Computed values

The reaction [CHO2]* + HfCp(NMe2)3 → NMe2* + [CHO2]Hf(C5H5)(NMe2)2 (HfCp(NMe2)3 = (cyclopentadienyl)tris(dimethylamido)hafnium) at a full inhibitor layer of HCOOH (bound by HCOOH + OH* → CHO2* + H2O; 4.1 per nm²), less one molecule per cell, on amorphous SiO$_2$ surface with an OH density of 4.1 nm⁻² (1.45 nm² surface unit cell, gas-phase pressure of 10 Pa) was studied in transition-state theory on optB88-vdW//r2SCAN+rVV10 (remark: not checked against measurements; from a constrained structure, not a true saddle; one patch of a glass that a learned potential made; the slab has a lower form; with estimated vibrations), where its log10 of the rate constant from the adsorbed state in s⁻¹ at 250 °C equals 1.8.